DFT results

trigonal ordered Si₀.₅Ge₀.₅ (P3̄m1) | HSE03 | theoretical band gap: 0.62 eV [expt.: Si0.5Ge0.5 (alloy, amorphous): optical gap 1.43 eV (film, hydrogenated a-Si,Ge:H, about 50 at.% Ge, magnetron sputtered, Tauc plot)]